Computed values

Mo$_{2}$TiV in F$\bar{4}$3m by r2SCAN → nearest-neighbour bond length d(Ti–Mo) 2.71 Å, nearest-neighbour bond length d(Ti–V) 2.71 Å, nearest-neighbour bond length d(V–Mo) 2.71 Å
BiLa$_{2}$Ni$_{4}$Sb$_{3}$ in P$\bar{4}$m2 by r2SCAN → nearest-neighbour bond length d(Ni–Sb) 2.51 Å, nearest-neighbour bond length d(Ni–Bi) 2.60 Å, nearest-neighbour bond length d(La–Ni) 3.26 Å
Cs3AuO in P63/mmc by r2SCAN+rVV10 → nearest-neighbour bond length d(Cs–O) 2.77 Å, nearest-neighbour bond length d(Cs–Au) 3.85 Å
Ta2CuSi in Amm2 by r2SCAN → nearest-neighbour bond length d(Cu–Si) 2.26 Å, nearest-neighbour bond length d(Ta–Cu) 2.61 Å
caesium heptafluoroxenate in P2$_{1}$3 by r2SCAN → nearest-neighbour bond length d(Xe–F) 1.96 Å, nearest-neighbour bond length d(Cs–F) 3.13 Å
AlAu$_{3}$La$_{2}$ in Fmmm by r2SCAN → nearest-neighbour bond length d(Au–Al) 2.55 Å, nearest-neighbour bond length d(La–Au) 3.25 Å
CaPdGa11 in C2/m by r2SCAN → closest Ga–Ga contact distance 2.59 Å, nearest-neighbour bond length d(Pd–Ga) 2.59 Å, nearest-neighbour bond length d(Ca–Ga) 3.31 Å
Mg$_{6}$ScZn$_{6}$ in Immm by r2SCAN → closest Zn–Zn contact distance 2.63 Å, nearest-neighbour bond length d(Mg–Zn) 2.75 Å, nearest-neighbour bond length d(Sc–Mg) 3.15 Å
H$_{7}$N$_{2}$O$_{4}$P in P2$_{1}$2$_{1}$2$_{1}$ by r2SCAN+rVV10 → nearest-neighbour bond length d(N–H) 1.02 Å, nearest-neighbour bond length d(O–H) 1.02 Å, nearest-neighbour bond length d(P–O) 1.52 Å
Cl$_{3}$RbSr in Pnma by r2SCAN+rVV10 → nearest-neighbour bond length d(Sr–Cl) 2.85 Å, nearest-neighbour bond length d(Rb–Cl) 3.25 Å
Ga$_{8}$Ir$_{3}$Yb$_{3}$ in Immm by r2SCAN → nearest-neighbour bond length d(Ir–Ga) 2.52 Å, nearest-neighbour bond length d(Yb–Ir) 2.99 Å, nearest-neighbour bond length d(Yb–Ga) 3.00 Å
In$_{9}$La$_{2}$Y in P4/mmm by r2SCAN → closest In–In contact distance 3.27 Å, nearest-neighbour bond length d(Y–In) 3.27 Å, nearest-neighbour bond length d(La–In) 3.34 Å
AuCaIn in P6$_{3}$/mmc by r2SCAN → nearest-neighbour bond length d(Au–In) 2.78 Å, nearest-neighbour bond length d(Ca–Au) 3.30 Å
CuNi$_{9}$Ti$_{2}$ in P4/mmm by r2SCAN → nearest-neighbour bond length d(Ni–Cu) 2.48 Å, closest Ni–Ni contact distance 2.48 Å, nearest-neighbour bond length d(Ti–Ni) 2.49 Å
BaSrCu in Pm by r2SCAN+rVV10 → closest Cu–Cu contact distance 2.42 Å, nearest-neighbour bond length d(Sr–Cu) 3.04 Å, nearest-neighbour bond length d(Ba–Cu) 3.19 Å
Ba2UO4 in Pbam by r2SCAN+U → nearest-neighbour bond length d(U–O) 2.18 Å, nearest-neighbour bond length d(Ba–O) 2.66 Å
C15H11ClO2 in P21 by r2SCAN+rVV10 → nearest-neighbour bond length d(C–H) 1.08 Å, nearest-neighbour bond length d(C–O) 1.21 Å, closest C–C contact distance 1.39 Å, nearest-neighbour bond length d(C–Cl) 1.74 Å
C$_{10}$H$_{6}$Cl$_{6}$CoN$_{2}$ in P$\bar{4}$b2 by r2SCAN+rVV10 → nearest-neighbour bond length d(C–H) 1.08 Å, nearest-neighbour bond length d(C–N) 1.34 Å, closest C–C contact distance 1.39 Å, nearest-neighbour bond length d(C–Cl) 1.73 Å, nearest-neighbour bond length d(Co–N) 2.15 Å, nearest-neighbour bond length d(Co–Cl) 2.44 Å
Ag$_{2}$Cl$_{6}$Ru in P$\bar{1}$ by r2SCAN+rVV10 → nearest-neighbour bond length d(Ru–Cl) 2.32 Å, nearest-neighbour bond length d(Ag–Cl) 2.55 Å
KNiNpSe3 in P21/m by r2SCAN+rVV10 → nearest-neighbour bond length d(Ni–Se) 2.38 Å, nearest-neighbour bond length d(Np–Se) 2.85 Å, nearest-neighbour bond length d(K–Se) 3.29 Å
RbAg3Br6 in P1 by r2SCAN+rVV10 → nearest-neighbour bond length d(Ag–Br) 2.56 Å, nearest-neighbour bond length d(Rb–Br) 3.30 Å
Mn2NiGe2 in Pmc21 by r2SCAN → nearest-neighbour bond length d(Mn–Ge) 2.43 Å, nearest-neighbour bond length d(Ni–Ge) 2.51 Å
AlCuZr$_{4}$ in I422 by r2SCAN → nearest-neighbour bond length d(Cu–Al) 2.44 Å, nearest-neighbour bond length d(Zr–Cu) 2.92 Å
IrPt$_{4}$Zn$_{5}$ in P4/mmm by r2SCAN → nearest-neighbour bond length d(Ir–Zn) 2.62 Å, nearest-neighbour bond length d(Pt–Zn) 2.65 Å
Ga$_{2}$Sr$_{5}$Zn$_{5}$ in C2/m by r2SCAN → nearest-neighbour bond length d(Zn–Ga) 2.55 Å, closest Zn–Zn contact distance 3.09 Å, nearest-neighbour bond length d(Sr–Ga) 3.23 Å
InLa$_{6}$Zn in I4/mmm by r2SCAN → nearest-neighbour bond length d(La–In) 3.33 Å, nearest-neighbour bond length d(La–Zn) 3.33 Å, closest La–La contact distance 3.67 Å
Au$_{8}$InSb$_{4}$ in P$\bar{1}$ by r2SCAN → nearest-neighbour bond length d(Au–Sb) 2.70 Å, nearest-neighbour bond length d(Au–In) 2.79 Å
V(C$_{4}$O$_{4}$)F·2H$_{2}$O in P2$_{1}$/c by r2SCAN+U+rVV10 → nearest-neighbour bond length d(H–O) 0.99 Å, nearest-neighbour bond length d(C–O) 1.25 Å, nearest-neighbour bond length d(V–F) 1.93 Å
Ca5MgIn4 in P4/mmm by r2SCAN → nearest-neighbour bond length d(Ca–In) 3.29 Å, nearest-neighbour bond length d(Ca–Mg) 3.42 Å
CaAg2Au2 in I4/mmm by r2SCAN → closest Au–Au contact distance 2.70 Å, closest Ag–Ag contact distance 2.82 Å, nearest-neighbour bond length d(Ca–Au) 3.12 Å
FeTe$_{6}$Ti$_{3}$ in R$\bar{3}$ by r2SCAN → nearest-neighbour bond length d(Fe–Te) 2.78 Å, nearest-neighbour bond length d(Ti–Te) 2.78 Å
K3VCl6 in P21/c by r2SCAN+U+rVV10 → nearest-neighbour bond length d(V–Cl) 2.39 Å, nearest-neighbour bond length d(K–Cl) 2.99 Å